Calculated properties

* Y2CuGe6 [Amm2, #38], +1% uniaxial strain along [010]: PET-OMat-S (machine-learned potential) volume 20 Å³ per atom
* TaMnCoAl [F-43m]: PET-OMat-S+D3(BJ) (machine-learned potential) volume 13 Å³ per atom